Calculated properties

| compound | case | functional | remark | result |
|---|---|---|---|---|
| surface reaction CH2CHCCH_ads → CH2CHCC_ads + H_ads on single-crystal Mo(110) | - | optB88-vdW//rev-vdW-DF2 | the same calculation in rev-vdW-DF2 missed its lab check | forward barrier E_a,fwd, referenced to the adsorbed reactant 1.18 eV; transition-state energy relative to the gas-phase reactant -3.46 eV |
| breakdown of RhH(PF3)4* into RhH(PF3)3* and PF3* on an Rh(111) surface carrying a preadsorbed P layer of 5.1 atoms per nm² | 1.57 nm² cell | optB88-vdW//rev-vdW-DF2 | the same calculation in rev-vdW-DF2 missed its lab check on clean surfaces' barriers; it binds differently on the clean surface; the clean surface's cell may differ in width; the clean surface's value is doubtful | transition-state energy relative to that on the clean surface, both referenced to the gas phase 1.41 eV |
| reaction Ru(CH2CHCHCH2)(PhEt)* + O* → Ru(CH2CHCHCH2)* + cyclo[C(CH2CH3)(O)CHCHCHCHCH]* on Ru(0001) | PhEt: ethylbenzene | r2SCAN+rVV10//rev-vdW-DF2 | this method puts whole depositions too far uphill | reaction energy at infinite separation of the adsorbed species 0.37 eV |
| a-InGaZnO4 (cooling rate 270 K/ps) | Ga atom (bonded to 4 O at 1.82 to 1.89 Å) (the higher in coupling of 2 such), defect-free, quenched sample 8 | r²SCAN | such values missed their lab check; a learned potential made the glass | NQCC C_Q for Ga-71 20.1 MHz; η (EFG) 0.48 |
| (0001) face of alpha-quartz SiO2 bearing 9.7 geminal silanols per square nanometer | etch step (*O)2SiF2 + PF3(g) → (*O)SiF3 + *OPF2 (PF3 breaking the Si-O back bond), 1.44 nm² cell | r2SCAN+rVV10 | - | vacuum-aligned HOMO level of the starting slab -8.17 eV; vacuum-aligned LUMO level of the starting slab -1.95 eV; Δμ_z per cell (TS − initial surface, z pointing out of the surface) 0.26 e Å |
| a single Ru adatom on Si(111), with one Cl on each top Si atom | - | GGA-PBEsol | the same calculation in r2SCAN+rVV10 missed its lab check on metal adatoms; the adatom is metastable, as it's lower once it enters or rearranges the surface; it lies within the top layers, so is no ordinary adatom | E_ads (vs. isolated atom, negative = bound) -5.832 eV |
| Ti replacing one Ni atom at a depth of 0.7 Å in Ni-terminated δ-Ni2Si(100) | axes b < a < c | rev-vdW-DF2 | this method missed its lab check on pure metals; a host atom moved far off its site | segregation energy E_seg with respect to the same type of site at a depth of 3.8 Å (negative if this site is favoured) -0.03 eV |
| an adlayer of CH on Ni/Si-terminated NiSi(111) | 1.16 nm² cell | RPBE//rev-vdW-DF2 | not checked against measurements | adsorbate formation energy averaged over the layer, 0.9 nm⁻², with chemical potentials set by CH4(g) and H2(g) 1.30 eV; adsorbate formation energy averaged over the layer, 3.5 nm⁻², with chemical potentials set by CH4(g) and H2(g) 1.45 eV; adsorbate formation energy averaged over the layer, 5.2 nm⁻², with chemical potentials set by CH4(g) and H2(g) 1.46 eV |
| non-crystalline Al2O3 with 7.2 surface OH groups per square nanometer | reaction O-[C4H12NSi]* + HfCl4 → O-HfCl3* + [C4H12NSi]Cl at a full inhibitor layer of bis(dimethylamino)dimethylsilane (bound by SiMe2(NMe2)2 + H* → SiC4H12N* + C2H7N; 1.8 per nm²), 1.11 nm² cell | HSE06-D3(BJ)//r2SCAN+rVV10 | not checked against measurements; one patch of a glass that a learned potential made; the slab has a lower form | reaction energy from the separated reactants to the adsorbed products -0.48 eV |
| Sn-substituted Pca2₁ ZrO2, 3.12% of cation sites | stress-free, one quasi-random Zr31SnO64 cell, single domain, axis 1 the long one and 3 along the polarization as counted from fluorite | HSE | not checked against measurements | 33 component of the piezoelectric strain tensor d -2.1 pm/V; 31 component of the piezoelectric strain tensor d -6.3 pm/V; 32 component of the piezoelectric strain tensor d -2.4 pm/V; 15 component of the piezoelectric strain tensor d -5.2 pm/V; 24 component of the piezoelectric strain tensor d 6.6 pm/V; d33,f (clamped film, along c) -4.28 pm/V |
| third transition state in the aqueous cleavage of the Si-N bond of Si(CH3)2(NH2)-NHSiH3 (a cluster model of SiCN) by HF with H3O⁺ | 3 further explicit waters, etchant at 1 mol/L, its parts already together, associative path; at this point: Si-N breaks | B3LYP-D4/C-PCM | - | distance between the central Si and the leaving N 2.549 angstrom; magnitude of the imaginary vibrational frequency 73 cm⁻¹ |
| shorted metal-ferroelectric-metal structure of Pca2_1 Hf0.5Zr0.5O2(111) with Ru(0001) as top and bottom electrodes | 6 cation planes thick, ordered alloy, hcp Ru strained to fit the film, abrupt single-domain model, polarization counted from cubic fluorite, with Si in place of all the outermost cations at its top interface, at the top electrode | TASK on r2SCAN+rVV10 geometries | the same calculation in r2SCAN+rVV10 missed its lab check; includes any change in the interface's bonding | ferroelectric modulation of the electron barrier height (polarisation away from minus towards the electrode) -0.64 eV |